DFT results

We ran r²SCAN on rhombohedral Li2Cr3SbO8 [R-3m] and found that its largest atomic spin magnetic moment is 2.910 μB.
We ran GGA-PBEsol on tetragonal Fe2Pt3Co3 [P4mm] and found that its electronic density of states near the Fermi level (within about 0.2 eV) is 0.831 states/eV per atom, its spin polarisation near the Fermi level is -35.82 % and its largest atomic spin magnetic moment is 2.900 μB.
When tetragonal Sr3Sn2O7 [I4/mmm] is calculated with r²SCAN+SOC, the conduction-band effective mass is 0.34 m_0.
We ran GGA-PBE on Sc4InB2N7 [Cm] (+1% biaxial strain in the (001) plane, other dimensions held) and found that its orientationally averaged effective hole mass (harmonic average) is 0.629 m_0, its total energy per atom referenced to zero strain is 2.115 meV atom⁻¹ and its mean in-plane stress σ∥ (positive = tensile) is 3.063 GPa.
When MgVAsO6 [Cm] is calculated with PBE0, the calculated energy band gap is 4.6 eV.
When ferrite (elemental iron) (under biaxial strain of -3% in the (001) plane) is calculated with SevenNet-l3i5 (machine-learned potential), the total energy per atom referenced to zero strain is 5.657 meV atom⁻¹ and the mean in-plane stress σ∥ (positive = tensile) is -2.402 GPa.
When monoclinic Zn4S3Te [Cm] (under biaxial strain of -3% in the (001) plane) is calculated with GGA-PBEsol, the cell volume per atom is 21 Å³/atom.
When monoclinic NbW3S8 [Cm] (-1% [010] uniaxial strain) is calculated with rev-vdW-DF2, the cell volume per atom is 18 Å³/atom.
When rhombohedral AgLaNCl [R3m] (under biaxial strain of +1% in the (0001) plane) is calculated with SevenNet-l3i5 (machine-learned potential), the total energy per atom referenced to zero strain is 1.769 meV atom⁻¹ and the mean in-plane stress σ∥ (positive = tensile) is 1.344 GPa.
When rhombohedral Sc3In2N5 [R-3m] (-2.4% [0001] uniaxial strain) is calculated with PET-OMat-S+D3(BJ) (machine-learned potential), the cell volume per atom is 12 Å³/atom.
We ran rVV10 on Ga2AlB2N5 [Imm2] and found that its longest center-to-vertex distance in the Ga coordination polyhedron is 1.962 Å.
When cubic HfPtGe [F-43m] (same cell size and shape as TiPtGe) is calculated with GW (G₀W₀@PBE), the calculated energy band gap is 1.8 eV.
When cubic HfPtSi [F-43m] (+3% [001] uniaxial strain, lateral dimensions fixed) is calculated with GGA-PBE, the total energy per atom referenced to zero strain is 11.03 meV atom⁻¹ and the uniaxial tensile stress (negative in compression) is 6.142 GPa.
We ran GGA-PBE on Nb4ZrN5 [Immm] and found that its D_calc is 8.046 g/cc, its unit-cell edge length a is 3.132 Å, its b-axis lattice constant is 4.407 Å and its mean distance d_avg of the 6 nearest atoms from the Nb site is 2.230 Å.
We ran MACE-MPA-0 (machine-learned potential) on monoclinic BaSrTi2O6 (BST 50/50) [Pm] and found that its ΔHf is -3.3 eV/atom.
We ran GGA-PBE on tetragonal KLaCrO4 [I4mm] and found that its electronic density of states near the Fermi level (within about 0.2 eV) is 0.704 states/eV per atom, its spin polarisation near the Fermi level is 99.99 % and its largest atomic spin magnetic moment is 1.896 μB.